Calculated properties

compound & symmetry & case & theory & remark & result \\
\hline
a-Ta$_{2}$O$_{5}$ functionalized with OH at 4.7 groups/nm² & - & C atom (in C8H20N2OTa; bonded to N and 3 C) of the adsorbed product of the step O-Ta(NtBu)(NEt2)2* + H2O → O-Ta(NtBu)(NEt2)(OH)* + HNEt2 (earlier: Ta(NtBu)(NEt2)3 binds at O-H and loses NEt2 as HNEt2), coverage 0.79 per nm² & PBEsol ΔSCF on r²SCAN+rVV10 geometries & not checked against measurements; one small patch, and a learned potential made the glass; the surface is metastable, as it has a lower form; the product may have lower forms & core-level C 1s binding-energy shift (relative to C bonded to N and 3 C in gaseous Ta(NtBu)(NEt2)3) -0.50 eV \\
wurtzite AlN & P63mc & Ge on Al's site next to Zn on Al's site, in its lowest form at each charge & DD-r²SCAN & not checked against measurements & lowest principal elastic dipole moment at charge 0 (positive sign: defect expands the lattice) 4.7 eV; intermediate eigenvalue of the elastic dipole tensor in charge state 0 (positive for lattice expansion) 5.3 eV; largest eigenvalue of the defect force-dipole tensor at charge 0 (positive when the defect expands the lattice) 6.3 eV \\
OH* → H* + O* step on HfSi(210) terminated by Si (axes b < c < a) & - & - & RPBE//rev-vdW-DF2 & not checked against measurements & reaction energy relative to isolated adsorbed species, without coadsorbate interactions -0.39 eV \\
ordered Hf$_{0.5}$Zr$_{0.5}$O$_{2}$ & P$\bar{1}$ & Au interstitial, an ordered alloy & r2SCAN & this charge state isn't settled & Bader charge of the Au atom in charge state -2 -0.62 e; Bader charge of the Au atom in charge state -3 -0.89 e \\
germanium (Ge) & - & Mn substitutional, neutral, 3 unpaired electrons & r²SCAN + T-matrix & not checked against measurements; leaves out scattering by the defect's spin or reorientation & lowest resonance frequency of phonon scattering from scattering phase shifts, sharp and broad resonances alike 1.7 THz \\
non-crystalline In–Ga–Zn oxide with [In]:[Ga]:[Zn] = 3:1:1 & - & O atom (bonded to 3 In and 1 Ga; 3.58 Å from the defect) at an O vacancy with one H 2.2 Å away (charge -1; as H on metal; the missing O was bonded to 4 In; the metals nearest to the vacant site are In at 1.8 Å, In at 2.0 Å, In at 2.4 Å, In at 2.6 Å and In at 3.7 Å) & LAK on r²SCAN geometries & such values missed their lab check; a learned potential made the glass; it may ionize in a larger cell; metals trap two of the electrons, and in HSE06 such forms are almost never as stable as charge +1 & electric quadrupole coupling constant C_Q of the O-17 nucleus 2.38 MHz \\
hexagonal lanthana & P$\bar{3}$m1 & pair made of a substitutional Zr impurity at the La site and the O vacancy, charge 0, spin 1/2, on the O site with 4 La at a mean 2.39 Å, about Cs symmetry, nucleus: La with 6 O at 2.34 to 2.78 Å, 3.76 Å from the atom with the most spin & r²SCAN on HSE06 geometries & hardly checked against measurements for such a metal; this charge is never the stable one; the orbital term is left out, and may be large; the isotropic part lacks core polarization & isotropic HFCC for lanthanum-139 130 MHz; lanthanum-139 axial hyperfine parameter b (with A∥ = a + 2b) 13.4 MHz \\
aqueous hydrolysis of the Si–O bond in the Al silicate model cluster SiF$_{3}$-OAl(OH)$_{2}$(H$_{2}$O) with the assistance of H$_{3}$PO$_{4}$ & - & 3 further explicit waters, etchant at 1 mol/L, associative path & ωB97M-V/SMD//B3LYP-D4 & this method missed its lab check; the metal has fewer neighbors than in many solids, so may react far more easily than its film; the metal may hold too few waters; forms with a further bridge, which can be much lower, were left out & free energy of activation ΔG$_{act}$ (25 °C, max. rise from reactants or any prior minimum) 45.3 kJ mol⁻¹; decadic logarithm of the Eyring–Polanyi rate per bond in s⁻¹ at 25 °C with etchant at 1 mol dm⁻³ 4.9 \\
Ru(CO)4 adsorbed on Ru(0001) precovered with 7.9 CO per nm² & - & 1.02 nm² cell & optB88-vdW//rev-vdW-DF2 & the same calculation in rev-vdW-DF2 missed its lab check on clean surfaces; a ligand is bound by another atom than usual; an adsorbed state may be short-lived; it may split as it lands & E$_{ads}$ − E$_{ads}$(clean surface), positive if weaker 0.68 eV \\
diamond cubic Si & Fd-3m & Bi on Si's site next to Pt on Si's site, charge 0, spin 1/2, about Cs symmetry, nucleus: Si with 4 Si at 2.35 to 2.36 Å, 5.6 Å from the atom with the most spin & r²SCAN on HSE06 geometries & the ground state is unsure; the isotropic part lacks core polarization & Si-29 contact hyperfine constant -29.7 MHz; anisotropic HF interaction constant b for ²⁹Si (defined by A∥ = a + 2b) -3.82 MHz \\
Al(CH3CH(CH2)CH3)2(dmap) adsorbed on Al-terminated Ni2Al3(10-11) & - & dmap: 1-dimethylamino-2-propoxide & optB88-vdW//rev-vdW-DF2 & the same calculation in rev-vdW-DF2 missed its lab check & adsorption energy ΔE$_{ads}$ (exothermic negative) -2.16 eV; formation energy w.r.t. Al(s) + CH$_{4}$(g) + H$_{2}$O(g) + NH$_{3}$(g) + H$_{2}$(g) 5.57 eV \\
5-atom In cluster on the Rh(111) surface & - & lowest flat-lying form & PBEsol & - & r$_{min}$(In-In) within the cluster 3.03 Å; min. distance to a surface rhodium atom 2.64 Å; q$_{B}$(cluster) 1.70 e; cluster net spin magnetic moment from Hirshfeld analysis 0.0 μB; E$_{adh}$ (vs. isolated cluster at its as-adsorbed geometry, positive if bound) 12.10 eV \\